Computed values

[transition-state theory on optB88-vdW//r2SCAN+rVV10] amorphous Al2O3 with 7.2 OH per 100 Å² of surface, reaction O-H* + HfCpCl3 → O-Hf(C5H5)Cl2* + HCl (HfCpCl3 = trichloro(cyclopentadienyl)hafnium), 1.11 nm² supercell, gas pressure 10 Pa (remark: not checked against measurements; one patch of a glass that a learned potential made; other bonds change too; the slab has a lower form; with estimated vibrations): Arrhenius activation energy for desorption of the gaseous product at 250 °C = 0.52 eV, log10(k_des/s⁻¹) of the gaseous product at 250 °C = 10.3
[transition-state theory on ωB97M-V//r2SCAN+rVV10] amorphous SiO2 with 4.1 OH per 100 Å² of surface, reaction O-H* + Hf(NMe2)4 → O-Hf(NMe2)3* + HNMe2 (Hf(NMe2)4 = tetrakis(dimethylamido)hafnium) at a full inhibitor layer of 1,3-diisopropylimidazol-2-ylidene (bound by IiPr + H* → C9H17N2*; 0.7 per nm²), 1.45 nm² supercell, gas pressure 10 Pa (remark: not checked against measurements; one patch of a glass that a learned potential made; the slab has a lower form; with estimated vibrations): Arrhenius activation energy for desorption of the gaseous product at 250 °C = 0.55 eV, log10(k_des/s⁻¹) of the gaseous product at 250 °C = 11.5
[transition-state theory on optB88-vdW//r2SCAN+rVV10] bare TiN(100), reaction [C5H7O2]* + Mo(C6H6)2 → [C5H7O2]Mo(C6H6)* + C6H6 at a full inhibitor layer of acetylacetone (enol) (bound by Hacac → C5H7O2* + ½ H2; 3.4 per nm²), 1.78 nm² cell, gas at 10 Pa (remark: not checked against measurements; with estimated vibrations): Arrhenius activation energy for desorption of the gaseous product at 250 °C = 0.47 eV, log10(k_des/s⁻¹) of the gaseous product at 250 °C = 11.3
[transition-state theory on r2SCAN+rVV10] non-crystalline Si3N4 with 4.3 surface NH2 and 4.3 surface NH per square nanometer, reaction NH2* + phenol → OPh* + NH3, 1.16 nm² supercell, gas pressure 10 Pa (remark: not checked against measurements; its edge-sharing tetrahedra may be unusually reactive; one patch of a glass that a learned potential made; the slab has a lower form; with estimated vibrations): Arrhenius activation energy for desorption of the gaseous product at 250 °C = 0.45 eV, log₁₀ of the Arrhenius prefactor for desorption of the gaseous reaction product, in s⁻¹, at 250 °C = 16.2, log10(k_des/s⁻¹) of the gaseous product at 250 °C = 11.9
[transition-state theory on rev-vdW-DF2//r2SCAN+rVV10] hydroxylated monoclinic ZrO2(-111), with 4.5 bridging OH per nm², carrying the product of O-H* + Ru(EtCp)2 → O-Ru(EtCp)* + EtCpH, reaction Ru(EtCp)* + H2 → RuH* + EtCpH, 1.33 nm² supercell, gas pressure 10 Pa (remark: not checked against measurements; the precursor's own reaction is doubtful): Arrhenius activation energy for desorption of the gaseous product at 250 °C = 2.62 eV, log10(k_des/s⁻¹) of the gaseous product at 250 °C = -6.2
[transition-state theory on optB88-vdW//r2SCAN+rVV10] amorphous HfO2 with 6.7 OH per 100 Å² of surface, reaction O-H* + Zr(NMe2)4 → O-Zr(NMe2)3* + HNMe2 (Zr(NMe2)4 = tetrakis(dimethylamido)zirconium), 1.19 nm² supercell, gas pressure 10 Pa (remark: not checked against measurements; an upper limit; one patch of a glass that a learned potential made; with estimated vibrations): Arrhenius activation energy for desorption of the gaseous product at 250 °C = 0.94 eV, log10(k_des/s⁻¹) of the gaseous product at 250 °C = 10.2
[transition-state theory on optB88-vdW//r2SCAN+rVV10] Cu2O(100) with a bridging OH density of 5.6 nm⁻², as a model of the native oxide on Cu, reaction C5H7O2* + H2 → Hacac + H* at a full inhibitor layer of acetylacetone (enol) (bound by Hacac + OH* → C5H7O2* + H2O; 2.8 per nm²), 1.43 nm² supercell, gas pressure 10 Pa (remark: r2SCAN+rVV10 missed its lab check on layers' densities and losses): Arrhenius activation energy for desorption of the gaseous product at 250 °C = 0.64 eV, log10(k_des/s⁻¹) of the gaseous product at 250 °C = 11.5
[transition-state theory on r2SCAN+rVV10] amorphous Ta2O5 with 4.7 OH per 100 Å² of surface, reaction O-H* + Hf(NEtMe)4 → O-Hf(NEtMe)3* + HNEtMe (Hf(NEtMe)4 = tetrakis(ethylmethylamido)hafnium), 1.27 nm² supercell, gas pressure 10 Pa (remark: not checked against measurements; an upper limit; one patch of a glass that a learned potential made; the slab has a lower form): Arrhenius activation energy for desorption of the gaseous product at 250 °C = 0.90 eV, log₁₀ of the Arrhenius prefactor for desorption of the gaseous reaction product, in s⁻¹, at 250 °C = 18.3, log10(k_des/s⁻¹) of the gaseous product at 250 °C = 9.6
[transition-state theory on HSE06-D3(BJ)//r2SCAN+rVV10] amorphous TiO2 with 4.1 OH per nm², reaction O-H* + Ru(EtCp)(dmpd) → O-Ru(EtCp)* + Hdmpd (Ru(EtCp)(dmpd) = (2,4-dimethylpentadienyl)(ethylcyclopentadienyl)ruthenium), 1.46 nm² cell, gas at 10 Pa (remark: not checked against measurements; one patch of a glass that a learned potential made): Arrhenius activation energy for desorption of the gaseous product at 250 °C = 1.72 eV, log10(k_des/s⁻¹) of the gaseous product at 250 °C = 3.8